Simulation summary

rev-vdW-DF2 run on AlGa3Se3S (P3m1, trigonal), (0001)-plane biaxial strain: -1.5% finished: volume = 24 Å³/atom
GGA-PBEsol run on InTbS2 (R-3m, rhombohedral) finished: volume = 25 Å³/atom
r²SCAN run on Hg2MgSTe2 (Cm, monoclinic), at 1 GPa finished: volume = 31 Å³/atom
HSE run on Fe2YLaCSi2 (Cm, monoclinic), +1.2% [010] uniaxial strain finished: volume = 16 Å³/atom